Computed values

Q: What does hybrid DFT (HSE06) give for ZrTiMo2Mg2C2 (space group P3m1) (1 + 1 superlattice)?
A: The computed band gap is 0.00 eV.

Task: estimate the hybrid DFT (HSE06) result for Ge4SPoTe2 (space group Fmm2).
Answer: computed band gap 0.46 eV

Task: estimate the DFT (PBEsol) result for RbKH2S2O6 (space group P1, triclinic) (SL with (m, n) = (1, 1)).
Answer: computed band gap 4.72 eV

Q: What does sX-LDA give for KNaTe (space group P4/nmm)?
A: The computed band gap is 2.21 eV.

Task: estimate the PBEsol+DMFT result for Hf2CoPt (space group P21/m).
Answer: computed band gap 0.00 eV

Q: What does hybrid DFT (HSE06) give for NiAl2 (space group Fm-3m, cubic)?
A: The computed band gap is 0.00 eV.

Task: estimate the DFT (PBEsol) result for CuIrAl4 (space group Pmmn, orthorhombic) (SL with (m, n) = (2, 2)).
Answer: computed band gap 0.00 eV

Q: What does hybrid DFT (HSE06) give for OsRuAl4 (space group P21/c, monoclinic) (SL with (m, n) = (2, 2))?
A: The computed band gap is 0.00 eV.

Q: What does HSE03 give for Au2NiGa (space group I4/mmm, tetragonal)?
A: The computed band gap is 0.00 eV.

Q: What does DFT (r2SCAN) give for Y2CuAgO4 (space group P-6m2, hexagonal) (SL with (m, n) = (1, 1))?
A: The computed band gap is 2.40 eV.

Q: What does hybrid DFT (HSE06) give for Ba2Sr2AgAuO4F2 (space group Cm) (2 + 2 superlattice)?
A: The computed band gap is 3.81 eV.

Q: What does DFT (r2SCAN) give for Sc2Pt2Pd2ZnCd (space group P-4m2, tetragonal) (SL with (m, n) = (2, 2))?
A: The computed band gap is 0.00 eV.